DFT results

When orthorhombic AgMgRhBr₆ in Fdd2 is calculated with hybrid DFT (HSE06), the computed direct band gap is 2.57 eV.
When cubic K₂LiGaF₆ in Fm3̄m is calculated with hybrid DFT (HSE06), the total magnetic moment per atom is 0.00 μB per atom.